P_Se (site 3 of 3) in monoclinic MoW3Se3Te5 in Cm, monoclinic (1 in 6) was studied in r2SCAN+rVV10, where its a-axis length equals 28.14 angstrom, its unit cell dimension b equals 3.455 angstrom, its c equals 5.975 angstrom, its mean dopant–neighbour distance over the 3 closest atoms equals 2.388 angstrom and its ΔV_atom/V_atom equals -0.915 %. In_Ag in orthorhombic intermetallic Ru2NiAg in Cmmm, orthorhombic (1 in 9) was studied in MS-PBEl (remark: doubtful: it includes the strain energy of another functional's geometry), where its energy of substitution equals -0.6 eV. Bi substituting for Te in a sheet of Pt3TeSe5 (1 in 4) was studied in vdW-DF3-opt2 (remark: doubtful), where its E_vac − EF equals 5.7 eV. cubic RhLiTlKF6 in F-43m, cubic was studied in HSE, where its theoretical electronic band gap equals 4.0 eV. Within r²SCAN, the (10-10) hexagonal intermetallic Ta2NiAl3 surface in P63/mmc, hexagonal (8.8 Å film) is found to have an E_vac − EF of 4.2 eV. monoclinic niobium telluride (NbTe2) in Cm, monoclinic was studied in rVV10, where its D(E) averaged from about 0.4 eV below to about 0.4 eV above EF equals 0.821 states/eV per atom. Within mBEEF, the (001) orthorhombic intermetallic ScHfNi surface in Pnma, orthorhombic (7.6 Å film) is found to have an E_vac − EF of 3.0 eV. the (110) tetragonal intermetallic Sr2Ca2Mg surface in I4/mmm, tetragonal (5.9 Å film) was studied in HSE, where its D(E) averaged from about 0.2 eV below to about 0.2 eV above EF equals 0.872 states/eV per atom. monoclinic WSeS in Cm, monoclinic was studied in HSE06+D3(BJ) (remark: doubtful: it includes the strain energy of another functional's geometry), where its mixing enthalpy with respect to R3m WS2 and R3m WSe2 equals 2.218 meV/atom. Within PET-OMat-S+D3(BJ) (machine-learned potential), the (110) face of orthorhombic cesium yttrium mercury selenide (CsYHgSe3) in Cmcm, orthorhombic (12.2 Å film) is found to have a γ_surf of 0.5 J/m². Zr_Ta (next to 12 Cr, 3 Hf and 1 Ta) in trigonal intermetallic HfTa2Cr8Al in P3m1, trigonal (1 in 6) was studied in r2SCAN+SOC, where its energy of substitution equals 0.6 eV. the (100) tetragonal intermetallic PtPb2 surface in I4/mcm, tetragonal (13.9 Å film) was studied in r2SCAN+SOC, where its D(E) averaged from about 0.2 eV below to about 0.2 eV above EF equals 0.471 states/eV per atom. Within r²SCAN, the (010) orthorhombic intermetallic TiNb3Ga2 surface in Cmmm, orthorhombic (13.0 Å film) is found to have a theoretical electronic band gap of 0.0 eV. Within HSE06@PBE, the (100) tetragonal YOCl surface in P4/nmm, tetragonal (7.7 Å film) is found to have a VBM depth below vacuum of 7.7 eV. Neutral Si_i in tetragonal La8SiBi5 in I-4, tetragonal (28-atom cell) was studied in LDA, where its D(E) averaged from about 0.4 eV below to about 0.4 eV above EF equals 0.756 states/eV per atom. Within r2SCAN+rVV10, Sn_Bi in triclinic manganese bismuth niobium oxide (MnBiNbO5) in P1, triclinic (1 in 4) is found to have a total spin moment ms of the cell of 1 Bohr magnetons and a highest spin magnetic moment among all atomic sites of 4.274 Bohr magnetons. Ir_Ni in tetragonal zirconium nickel silicide (ZrNi2Si2) in I4/mmm, tetragonal (1 in 10) was studied in GGA-PBEsol, where its D(E) averaged from about 0.4 eV below to about 0.4 eV above EF equals 0.569 states/eV per atom. Within r²SCAN, neutral V_Ti in tetragonal titanium tantalum niobium nitride (TiTaNb2N4) in P4mm, tetragonal (32-atom cell, from the pure elements) is found to have an energy of formation of 2.1 eV. The (111) face of cubic cobalt nitride (Co8N) in Fm-3m, cubic (4.1 Å film) was studied in GGA-PBEsol, where its D(E) averaged from about 0.2 eV below to about 0.2 eV above EF equals 0.951 states/eV per atom and its highest spin magnetic moment among all atomic sites equals 1.932 Bohr magnetons. Within GGA-PBEsol, monoclinic strontium silicide (Sr5Si4) in C2/m, monoclinic is found to have an elastic Debye temperature θD of 293.6 K. Sn_In (site 4 of 4) in orthorhombic In6NP5 in Pmm2, orthorhombic (1 in 12) was studied in HSE (remark: doubtful: it includes the strain energy of another functional's geometry), where its energy of substitution equals 1.0 eV. The (010) face of monoclinic barium calcium tantalum oxide (Ba2CaTaO6) in C2/m, monoclinic (11.9 Å film) was studied in GGA-PBEsol, where its average distance from each atom to its closest neighbor equals 2.138 angstrom, its z_max − z_min of the slab's atomic positions equals 11.15 angstrom and its minimum atomic pair distance r_min equals 1.882 angstrom. A (100) film of BaGa3Al (about 11 Å thick, with Mg for the outermost Al) was studied in r²SCAN, where its E_vac − EF equals 3.3 eV. Within r²SCAN, the (110) surface of La3Pd in Cmcm (3.7 Å film) is found to have a D(E) averaged from about 0.4 eV below to about 0.4 eV above EF of 1.974 states/eV per atom.